Task: estimate the HSE06 on r2SCAN+rVV10 geometries result for tetragonal (P42/nmc) Hf0.5Zr0.5O2:Sr with Sr at a cation-site fraction of 3.12% and compensating V_O at an O-site fraction of 1.56% (epitaxially strained to the (111) plane of the polar phase at 0% biaxial strain, in its own lowest-energy orientation, single Zr16Hf15SrO63 SQS) (remark: not checked against measurements).
Answer: calculated band gap (counting any defect levels) 5.7 eV

Q: What does B2GP-PLYP-D3(BJ)//ωB97X-D3(BJ) give for the gas-phase dissociative ionization e⁻ + Ga(SiMe3)Cl2 → Ga(SiMe3)Cl + Cl⁺ + 2 e⁻ (remark: not checked against measurements)?
A: The thermochemical threshold energy at 0 K is 17.19 eV.

Q: What does transition-state theory on r2SCAN+rVV10 give for the reaction O-H* + SiH2(NEt2)2 → O-SiH2(NEt2)* + HNEt2 (SiH2(NEt2)2 = bis(diethylamino)silane) at a full inhibitor layer of (dimethylamino)trimethylsilane (bound by SiMe3(NMe2) + H* → SiC3H9* + C2H7N; 2.8 per nm²), less one molecule per cell, on amorphous SiO2 film surface with an areal OH density of 4.1/nm² (A = 1.45 nm², P = 10 Pa) (remark: not checked against measurements; one patch of a glass that a learned potential made; the slab has a lower form; with estimated vibrations)?
A: The log10 of the net rate per site in s⁻¹, ignoring competing reactions (150 °C) is -2.9, the log10 of the net rate per site in s⁻¹, ignoring competing reactions (250 °C) is -3.1 and the log10 of the net rate per site in s⁻¹, ignoring competing reactions (350 °C) is -3.1.

Q: What does r²SCAN give for an O vacancy with added N near the interface of amorphous HfO2 on amorphous InGaZn4O7 (0.2 Å into the amorphous HfO2 from interface 1) (remark: one site in one model; the defect moves or rebonds away from this site; a lower structure may be missing; includes a wider rearrangement of the stack; not checked against measurements)?
A: The passivation reaction energy (negative if exothermic) exchanging atoms with N2 molecules (Fermi level at mid-gap of amorphous InGaZn4O7) is 4.41 eV and the passivation reaction energy (negative if exothermic) from NH3, releasing 3/2 H2 (Fermi level at mid-gap of amorphous InGaZn4O7) is 5.40 eV.

Task: estimate the HISS + transition-state theory with a kT/h prefactor result for a Si dangling bond (backed by three O) near the interface of SiO2 on Si0.75Ge0.25(001) strained to Si (3.6 Å into the amorphous SiO2 from interface 2, total charge 0, reaction: Si-H + H′2 → Si-H′ + HH′) (remark: one path at one site in one model; the same calculation in HSE06 missed its lab check).
Answer: log10 of the zero-point-corrected forward rate per second (at 125 °C) -18.8, log10 of the zero-point-corrected forward rate per second (at 400 °C) -5.6, log10 of the zero-point-corrected reverse rate per second (at 125 °C) -23.9 and log10 of the zero-point-corrected reverse rate per second (at 400 °C) -8.6

Task: estimate the TASK result for an N vacancy near the interface of Si3N4 on polar GaN surfaces (depth 3.4 Å in a-Si3N4 from interface 1 with the Ga face (0001) of GaN, site with 3 Si neighbours) (remark: one site in one model; shallow levels aren't counted).
Answer: stable charge with the Fermi level at the VBM of GaN 1 e and stable charge with the Fermi level at the CBM of GaN -1 e

Q: What does HSE06 ΔSCF on r2SCAN geometries give for an In atom (neighbours O at 2.07, 2.08 and 2.12 Å; H at 1.76 Å; nearest metal Ga at 3.28 Å; 1.76 Å from the defect) at an O vacancy holding two H (charge +2; as one H on metal and a hydroxyl; the missing O was bonded to 2 In and 1 Ga; nearest metals In at 2.1 Å, In at 2.4 Å, Ga at 2.4 Å, Ga at 3.2 Å and Zn at 3.5 Å) in amorphous oxide with a metal composition of In:Ga:Zn = 3:1:2 (remark: not checked against measurements; a learned potential made the glass; without the cell's charged background, about 0.2 eV higher per unit of positive charge)?
A: The core-level In 3d binding-energy shift (relative to its element's mean in the defect-free film) is 0.50 eV.

Task: estimate the B2GP-PLYP-D3(BJ)//ωB97X-D3(BJ) result for the gas-phase dissociative ionization e⁻ + HfCp2Br2 → HfCpBr2 + Cp⁺ + 2 e⁻ (remark: not checked against measurements).
Answer: thermochemical threshold energy at 0 K 12.40 eV

Q: What does transition-state theory on rev-vdW-DF2//r2SCAN+rVV10 give for the reaction [C4H7O2]* + MoCl5 → Cl* + [C4H7O2]MoCl4 at a full inhibitor layer of butanoic acid (bound by nPrCOOH + NH2* → C4H7O2* + NH3; 4.3 per nm²), less one molecule per cell, on a-Si3N4 with 4.3 NH2/nm² and 4.3 NH/nm² (A = 1.16 nm², P = 10 Pa) (remark: not checked against measurements; an unconfirmed saddle; its edge-sharing tetrahedra may be unusually reactive; one patch of a glass that a learned potential made; the slab has a lower form; with estimated vibrations)?
A: The log10 of the rate constant of the reaction from the adsorbed state in s⁻¹ (400 °C) is -2.9.

Q: What does RPBE//rev-vdW-DF2 give for the reaction Ni(iPr-dad)2(g) + Al(C2H5)3(g) → NiAl(s) + 4 CH3CCH(g) + 3 C2H4(g) + 4 HCN(g) + 15/2 H2(g) (iPr-dad: 1,4-diisopropyl-1,4-diazabutadiene) (remark: this method missed its lab check, putting depositions too far uphill)?
A: The electronic reaction energy is 14.22 eV, the reaction free energy with each gas at 1 bar (200 °C) is 0.02 eV, the reaction free energy with each gas at 1 bar (300 °C) is -2.43 eV and the reaction free energy with each gas at 1 bar (400 °C) is -4.89 eV.

Task: estimate the optB88-vdW//rev-vdW-DF2 result for the reaction Si3H8* → SiH3SiH2* + SiH3* on Si-terminated IrSi(011) (axes b < a < c) (remark: not checked against measurements; an adsorbate has partly split).
Answer: reaction energy (each species adsorbed separately) -2.67 eV

Task: estimate the PBEsol ΔSCF on r2SCAN+rVV10 geometries result for a Cl atom (bonded to Hf, and to 3 Mo of the surface; one of 2 alike) of intact adsorbed HfCp2Cl2 on adsorbate-free Mo (110) facet (adsorbate coverage of 0.89 per nm²) (remark: not checked against measurements; at best metastable, as a reacted form is lower).
Answer: core-level Cl 2p3/2 binding-energy shift (relative to Cl bonded to Hf in gaseous HfCp2Cl2, after adding the adsorbate-free surface's work function) 0.36 eV